ordered Mg₀.₂Cd₀.₈S in No. 160 (-3.6% (11-20) biaxial strain) was studied in mBJ, where its theoretical band gap E_g equals 2.7 eV. ZnLi₂BrCl₃ in No. 8 was studied in PBEsol, where its compression modulus equals 16 GPa. SrLi₄As₂ in No. 166 was studied in r²SCAN, where its mass density equals 3.288 g cm⁻³, its average nearest-neighbor distance equals 2.673 Å, its lattice parameter a equals 4.394 Å, its unit cell dimension c equals 24.03 Å and its mean bond length between the As site and its 7 nearest neighbours equals 2.670 Å. V₃Te in No. 221 was studied in r²SCAN, where its density of states N(E) averaged over approximately E_F ± 0.2 eV equals 0.825 states/eV per atom, its mean Fermi velocity ⟨v_F⟩ equals 3.035 10⁵ m/s, its Drude ħω_p (rms average over x, y and z) equals 4.059 eV and its bulk resistivity × MFP, directional mean equals 10.40 10⁻¹⁶ Ω m². HgTl₂SiSe₄ in No. 121 was studied in rev-vdW-DF2, where its volume equals 33 A^3/atom. Within PBEsol, FeNb₂ in No. 140 is found to have a lowest optical phonon frequency at Γ (imaginary shown as negative) of 112.8 1/cm. Within GAM, AlHf4N4 in I4/m (at 16 GPa) is found to have a density of states N(E) averaged over approximately E_F ± 0.2 eV of 0.418 states/eV per atom. AlCoIrSc in No. 119 was studied in LDA, where its volume equals 14 A^3/atom.